Computed values

formula & case & method & length of the new S-In bond in the product [Å] & length of the new H-As bond in the product [Å] \\
\hline
adsorbate-free InAs(110) & reaction H2S(g) → SH* + H* (dissociative adsorption; SH goes to the In atom and H to the As atom) at two bonded surface atoms (bare In and bare As), in-plane supercell area 1.57 nm² & r2SCAN+rVV10 & 2.43 & 1.51 \\